Calculated properties

| crystal | symmetry | system | theory | remark | bond length O-Hf (at the defect) [Å] |
|---|---|---|---|---|---|
| hexagonal La2O3 | No. 164 | defect pair of an oxygen interstitial and hafnium at the lanthanum position, charge state -1, pseudo-C3v symmetry lowered to C3 | HSE06 at r²SCAN's lattice | the structure may be metastable in r2SCAN | 1.932 |